crystal	symmetry	case	functional	DOS near EF (about ±0.4 eV) [states/eV per atom]
perovskite LaTiO3	#62	Sc-on-La substitution, 1 out of 8	PBEsol	0.508